Calculated properties

At the LDA (VWN) level, a two-dimensional structure of VSSe (bilayer, 0° twist, Se atop S) shows a magnetic moment of 0.00 μB per atom.